Computed values

Q: What does DFT-PBEsol give for the point defect Va_{Y}⁰ (13-fold site) in Ga1 Ru4 Y5 [P4/mmm] (40-atom cell)?
A: The N(E) within ~0.4 eV of EF is 0.754 states/eV per atom.

Q: What does DFT (r2SCAN) give for the point defect Pb_{Bi} in Bi2 Fe1 Hf1 O6 [P2₁/c] (1 in 8)?
A: The total spin magnetic moment of the cell is 17 μB and the maximum spin magnetic moment on a single atom is 3.752 μB.

Q: What does r²SCAN+SOC give for Bi substituting for Si in Sc6PdSi2 [P31m] (1 in 6) (remark: doubtful: the cells may differ in a second way, such as a distortion that only some of them made, so their differences needn't come from the stated change)?
A: The N(E) within ~0.4 eV of EF is 1.089 states/eV per atom.

Q: What does DFT-PBEsol give for the point defect Va_{Ag}⁰ (site 3 of 3) in Ag5 Mg1 Sc4 [P4/mmm] (40-atom cell, from the pure elements)?
A: The formation energy is 1.52 eV.